Computed values

At the r2SCAN + spin-orbit coupling level, electrons in orthorhombic Ag1 In1 S4 Zr1 in Imma (remark: The undoped crystal's own electrons and holes change the coefficient by 10 μV/K or more up to 10¹⁸ per cm³ at 900 K, and the second set's often at heavier doping and lower temperature too. Those values hang on the gap, and on giving electrons and holes the same relaxation time. r2SCAN usually makes a gap too narrow. HSE06 gives these bands a gap of 1.45 eV) shows a highest power factor normalised by the relaxation time at room temperature with a Seebeck coefficient of magnitude no less than 100 microvolts per K of 2.5 ×10¹⁰ W/(m K² s) and a highest power factor normalised by the relaxation time at 600 K with a Seebeck coefficient of magnitude no less than 100 microvolts per K of 8.5 ×10¹⁰ W/(m K² s).
At the HSE06 + spin-orbit coupling level, electrons in CsSH in I4/m shows a highest power factor normalised by the relaxation time at room temperature with a Seebeck coefficient of magnitude no less than 100 microvolts per K of 4.0 ×10¹⁰ W/(m K² s), a highest power factor normalised by the relaxation time at 600 K with a Seebeck coefficient of magnitude no less than 100 microvolts per K of 18 ×10¹⁰ W/(m K² s) and a highest power factor normalised by the relaxation time at 900 K with a Seebeck coefficient of magnitude no less than 100 microvolts per K of 40 ×10¹⁰ W/(m K² s).
According to HSE06 + spin-orbit coupling, electrons in tetragonal Al1 Ba1 F1 Ge1 in P4/nmm has a (PF/τ)_max (300 K) of 1.5 ×10¹⁰ W/(m K² s), a (PF/τ)_max (600 K) of 6.0 ×10¹⁰ W/(m K² s) and a (PF/τ)_max (900 K) of 13 ×10¹⁰ W/(m K² s).
According to r2SCAN + spin-orbit coupling, holes in orthorhombic As1 Ge1 P1 Zn1 in I2_12_12_1 (remark: The undoped crystal's own electrons and holes change the coefficient by 10 μV/K or more up to 10¹⁸ per cm³ at 900 K, and the second set's often at heavier doping and lower temperature too. Those values hang on the gap, and on giving electrons and holes the same relaxation time. r2SCAN usually makes a gap too narrow. HSE06 gives these bands a gap of 1.60 eV) has a (PF/τ)_max (300 K) of 11 ×10¹⁰ W/(m K² s), a (PF/τ)_max (600 K) of 36 ×10¹⁰ W/(m K² s) and a (PF/τ)_max (900 K) of 69 ×10¹⁰ W/(m K² s).
At the HSE06 + spin-orbit coupling level, holes in tetragonal lithium hexafluoroplatinate(IV) in P4_2/mnm (remark: The holes are so heavy that they may hop rather than move in bands, which the calculation assumes) shows a (PF/τ)_max (300 K) of 3.3 ×10¹⁰ W/(m K² s), a (PF/τ)_max (600 K) of 2.0 ×10¹⁰ W/(m K² s) and a (PF/τ)_max (900 K) of 1.4 ×10¹⁰ W/(m K² s).
At the HSE06 + spin-orbit coupling level, electrons in Zn2P2S6 in C2/m shows a highest power factor normalised by the relaxation time at room temperature with a Seebeck coefficient of magnitude no less than 100 microvolts per K of 2.7 ×10¹⁰ W/(m K² s).
At the r2SCAN + spin-orbit coupling level, holes in HgCd2SeS2 in Cmc21 (remark: The undoped crystal's own electrons and holes change the coefficient by 10 μV/K or more up to 10¹⁸ per cm³ at 900 K, and the second set's often at heavier doping and lower temperature too. Those values hang on the gap, and on giving electrons and holes the same relaxation time. r2SCAN usually makes a gap too narrow. HSE06 gives these bands a gap of 1.34 eV) shows a (PF/τ)_max (300 K) of 8.6 ×10¹⁰ W/(m K² s), a (PF/τ)_max (600 K) of 26 ×10¹⁰ W/(m K² s) and a (PF/τ)_max (900 K) of 43 ×10¹⁰ W/(m K² s).
At the HSE06 + spin-orbit coupling level, holes in monoclinic Ag2 Al2 Se1 Te3 in C2 shows a (PF/τ)_max (300 K) of 7.9 ×10¹⁰ W/(m K² s), a (PF/τ)_max (600 K) of 23 ×10¹⁰ W/(m K² s) and a (PF/τ)_max (900 K) of 34 ×10¹⁰ W/(m K² s).
At the r2SCAN + spin-orbit coupling level, holes in cubic C3 Sc4 in I-43d (remark: The undoped crystal's own electrons and holes change the coefficient by 10 μV/K or more up to 10¹⁸ per cm³ at 600 K and up to 10¹⁹ at 900 K, and the second set's often at heavier doping and lower temperature too. Those values hang on the gap, and on giving electrons and holes the same relaxation time. r2SCAN usually makes a gap too narrow. HSE06 gives these bands a gap of 1.01 eV) shows a (PF/τ)_max (300 K) of 6.6 ×10¹⁰ W/(m K² s), a (PF/τ)_max (600 K) of 18 ×10¹⁰ W/(m K² s) and a (PF/τ)_max (900 K) of 31 ×10¹⁰ W/(m K² s).
At the HSE06 + spin-orbit coupling level, holes in monoclinic Bi2 Ca2 O2 S3 in C2/m shows a highest power factor normalised by the relaxation time at 600 K with a Seebeck coefficient of magnitude no less than 100 microvolts per K of 14 ×10¹⁰ W/(m K² s).
According to HSE06 + spin-orbit coupling, electrons in orthorhombic Cs4 H10 Mg3 in Cmce has a highest power factor normalised by the relaxation time at room temperature with a Seebeck coefficient of magnitude no less than 100 microvolts per K of 7.1 ×10¹⁰ W/(m K² s).
At the r2SCAN + spin-orbit coupling level, holes in inverse spinel magnesium gallate in Imma shows a (PF/τ)_max (300 K) of 17 ×10¹⁰ W/(m K² s), a (PF/τ)_max (600 K) of 41 ×10¹⁰ W/(m K² s) and a (PF/τ)_max (900 K) of 55 ×10¹⁰ W/(m K² s).